Simulation summary

WMoO6 in P4cc, vanadium incorporated on the W sublattice, 1 in 4 by PBEsol -> a 5.249 angstrom, c lattice constant 7.964 angstrom, average nearest-neighbor distance at the 5-coordinate dopant site 1.829 angstrom, relative change in mean atomic volume 1.823 %